First-principles data

At the DFT-PBEsol level, Ga3AlN2P2 (space group Cm) shows a transverse speed of sound in a polycrystal of 3.888 km/s and an elastic Debye temperature of 519.3 K.